PtMo₂Se₂Te₄ in P6̄m2, no. 187
functional: r2SCAN+rVV10
D_calc: 7.679 g cm⁻³
avg. NN distance rNN: 2.666 Å
lattice parameter a: 3.557 Å
lattice constant c: 20.82 Å
⟨dNN⟩ (Pt site, 6-fold coordination): 2.545 Å

VTiNbS₆ in R3, no. 146
functional: rev-vdW-DF2
D_calc: 3.890 g cm⁻³
avg. NN distance rNN: 2.395 Å
lattice parameter a: 5.743 Å
lattice constant c: 17.22 Å
⟨dNN⟩ (Ti site, 6-fold coordination): 2.418 Å

Ti3SSe5 in Cm
functional: r2SCAN+D3(BJ)
D_calc: 4.924 g cm⁻³
avg. NN distance rNN: 2.496 Å
lattice parameter a: 13.45 Å
b: 3.511 Å
lattice constant c: 8.554 Å
conventional unit cell angle β: 107.7 degrees

MgSnSeTe in P6₃mc, no. 186
functional: r2SCAN+rVV10
D_calc: 4.650 g cm⁻³
avg. NN distance rNN: 2.742 Å
lattice parameter a: 4.220 Å
lattice constant c: 16.19 Å
⟨dNN⟩ (Mg site, 3-fold coordination): 2.539 Å

MgHgZn₃Te₅ in Imm2, no. 44
functional: DFT-HSE06
D_calc: 5.655 g cm⁻³
avg. NN distance rNN: 2.699 Å
lattice parameter a: 4.437 Å
b: 4.437 Å
lattice constant c: 31.60 Å
⟨dNN⟩ (Te site, 4-fold coordination): 2.725 Å

NbZr₂N in Immm, no. 71
functional: DFT-r2SCAN
D_calc: 6.953 g cm⁻³
avg. NN distance rNN: 2.187 Å
lattice parameter a: 3.328 Å
b: 4.213 Å
lattice constant c: 9.856 Å
⟨dNN⟩ (Nb site, 2-fold coordination): 2.107 Å

Fe₄Zr₅Si₃ in C2, no. 5
functional: DFT-PBEsol
D_calc: 6.021 g cm⁻³
avg. NN distance rNN: 2.326 Å
lattice parameter a: 10.09 Å
b: 8.760 Å
lattice constant c: 5.434 Å
conventional unit cell angle β: 118.7 degrees

Zr₂OsCo in R3̄m, no. 166
functional: DFT-r2SCAN
remark: not the ground state
D_calc: 10.43 g cm⁻³
avg. NN distance rNN: 2.810 Å
lattice parameter a: 4.597 Å
lattice constant c: 11.26 Å
⟨dNN⟩ (Os site, 8-fold coordination): 2.815 Å

La₂GaAl₂Pb in P6̄m2, no. 187
functional: DFT-r2SCAN
D_calc: 6.425 g cm⁻³
avg. NN distance rNN: 2.856 Å
lattice parameter a: 4.497 Å
lattice constant c: 8.983 Å
⟨dNN⟩ (Pb site, 3-fold coordination): 2.596 Å

PbTe in Cmcm
functional: r2SCAN+rVV10
D_calc: 8.185 g cm⁻³
avg. NN distance rNN: 3.013 Å
lattice parameter a: 4.536 Å
b: 12.72 Å
lattice constant c: 4.709 Å
⟨dNN⟩ (Te site, 5-fold coordination): 3.218 Å
lab value: PbTe (Fm-3m): density 8.16 g/cm³ (300 K)

BeCdSnO₄ in P4̄2₁m, no. 113
functional: DFT-HSE06
D_calc: 5.686 g cm⁻³
avg. NN distance rNN: 1.755 Å
lattice parameter a: 5.024 Å
lattice constant c: 7.037 Å

Ag₂NiSiTe₄ in I4̄2m, no. 121
functional: DFT-r2SCAN
D_calc: 6.034 g cm⁻³
avg. NN distance rNN: 2.555 Å
lattice parameter a: 5.886 Å
lattice constant c: 12.92 Å
⟨dNN⟩ (Ni site, 4-fold coordination): 2.471 Å

TaTcIrAl in P4/nmm, no. 129
functional: DFT-r2SCAN
D_calc: 13.91 g cm⁻³
avg. NN distance rNN: 2.659 Å

TaMnCoAl in F4̄3m, no. 216, +1.6% biaxial strain parallel to (110)
functional: DFT-HSE06
D_calc: 10.26 g cm⁻³
avg. NN distance rNN: 2.544 Å
shortest Al–X distance (X in the first shell): 2.542 Å
maximum first-shell bond length around aluminum: 2.591 Å
lattice strain Δd/d0 of the (110) planes: -0.863 %

LiPd₂Zn in Fm3̄m, no. 225
functional: DFT-r2SCAN
D_calc: 8.844 g cm⁻³
avg. NN distance rNN: 2.591 Å
lattice parameter a: 5.983 Å
⟨dNN⟩ (Li site, 8-fold coordination): 2.591 Å

LaYSiN2O2 in P3m1
functional: DFT-HSE06
D_calc: 4.531 g cm⁻³
avg. NN distance rNN: 1.985 Å
lattice parameter a: 3.847 Å
lattice constant c: 9.034 Å
⟨dNN⟩ (Si site, 2-fold coordination): 1.587 Å

Pb₂Zn₃S₂Se₃ in Imm2, no. 44
functional: DFT-PBEsol
D_calc: 5.803 g cm⁻³
avg. NN distance rNN: 2.535 Å
lattice parameter a: 4.016 Å
b: 4.066 Å
lattice constant c: 31.95 Å
⟨dNN⟩ (Pb site, 4-fold coordination): 2.871 Å

NiAgAl₃ in Cm, no. 8
functional: DFT-PBEsol
D_calc: 5.531 g cm⁻³
avg. NN distance rNN: 2.486 Å
lattice parameter a: 10.38 Å
b: 2.759 Å
lattice constant c: 6.558 Å
conventional unit cell angle β: 127.7 degrees

Nb₆C₅As in P3̄1m, no. 162
functional: DFT-r2SCAN
D_calc: 7.782 g cm⁻³
avg. NN distance rNN: 2.257 Å
lattice parameter a: 5.565 Å
lattice constant c: 5.509 Å
⟨dNN⟩ (As site, 6-fold coordination): 2.489 Å

ScO2 in P42/mnm
functional: DFT-r2SCAN
D_calc: 3.376 g cm⁻³
avg. NN distance rNN: 2.073 Å
lattice parameter a: 4.851 Å
lattice constant c: 3.218 Å
minimum Sc–neighbor distance d_min: 2.073 Å

Cr₄Mg in I4/m, no. 87
functional: DFT-r2SCAN
D_calc: 6.183 g cm⁻³
avg. NN distance rNN: 2.496 Å
lattice parameter a: 6.620 Å
lattice constant c: 2.847 Å
⟨dNN⟩ (Mg site, 14-fold coordination): 2.735 Å

NiCo₃ in P4/nmm, no. 129
functional: DFT-PBEsol
D_calc: 9.429 g cm⁻³
avg. NN distance rNN: 2.444 Å
lattice parameter a: 2.447 Å
lattice constant c: 13.85 Å
mean distance between the Co site and its first-shell neighbors: 2.473 Å

Ni₂AuCuN in P4/mmm, no. 123
functional: DFT-PBEsol
D_calc: 11.79 g cm⁻³
avg. NN distance rNN: 2.048 Å
lattice parameter a: 3.752 Å
lattice constant c: 3.920 Å
⟨dNN⟩ (Ni site, 2-fold coordination): 1.876 Å

Ca₃OTe₂ in P3̄m1, no. 164
functional: DFT-HSE06
D_calc: 4.285 g cm⁻³
avg. NN distance rNN: 2.882 Å
lattice parameter a: 4.103 Å
lattice constant c: 10.40 Å
⟨dNN⟩ (O site, 6-fold coordination): 2.682 Å

Nb₃WAl₂C₂ in P3m1, no. 156
functional: DFT-r2SCAN
D_calc: 7.907 g cm⁻³
avg. NN distance rNN: 2.325 Å
lattice parameter a: 3.083 Å
lattice constant c: 13.79 Å
⟨dNN⟩ (W site, 3-fold coordination): 2.118 Å

ZnPb3Se2Te2 in Cmmm
functional: DFT-r2SCAN
D_calc: 7.702 g cm⁻³
avg. NN distance rNN: 2.968 Å
lattice parameter a: 8.728 Å
b: 12.82 Å
lattice constant c: 4.239 Å
⟨dNN⟩ (Zn site, 6-fold coordination): 2.984 Å

Pd₂Al in I4/mcm, no. 140
functional: DFT-PBEsol
D_calc: 9.094 g cm⁻³
avg. NN distance rNN: 2.528 Å
lattice parameter a: 5.769 Å
lattice constant c: 5.264 Å
⟨dNN⟩ (Al site, 10-fold coordination): 2.549 Å
lab value: Pd2Al (Pnma): density 9.339 g/cm³ (X-ray)

Pb₃Hg₂S₄Se in R3m, no. 160
functional: DFT-PBEsol
D_calc: 8.541 g cm⁻³
avg. NN distance rNN: 2.861 Å
lattice parameter a: 4.088 Å
lattice constant c: 49.56 Å
⟨dNN⟩ (Hg site, 6-fold coordination): 2.799 Å

Ba₂PtNiS₆ in Fm3̄m, no. 225
functional: DFT-r2SCAN
D_calc: 5.604 g cm⁻³
avg. NN distance rNN: 2.542 Å
lattice parameter a: 9.488 Å
⟨dNN⟩ (S site, 2-fold coordination): 2.372 Å

AlNiO₃ in R3c, no. 161
functional: DFT-r2SCAN
D_calc: 5.083 g cm⁻³
avg. NN distance rNN: 1.877 Å
lattice parameter a: 4.801 Å
lattice constant c: 13.12 Å
⟨dNN⟩ (Al site, 6-fold coordination): 1.908 Å

TiCr₂TaC₂ in P6₃/mmc, no. 194
functional: DFT-PBEsol
D_calc: 8.916 g cm⁻³
avg. NN distance rNN: 2.118 Å
lattice parameter a: 2.883 Å
lattice constant c: 18.46 Å
⟨dNN⟩ (Ta site, 12-fold coordination): 2.862 Å

beta-brass (CuZn)
functional: DFT-PBEsol
D_calc: 8.648 g cm⁻³
avg. NN distance rNN: 2.524 Å
lattice parameter a: 2.914 Å
⟨dNN⟩ (Zn site, 8-fold coordination): 2.524 Å
lab value: density 8.32 g/cm³ (zhanghengite, calculated from X-ray cell), a = 2.951 Å (CsCl type (B2))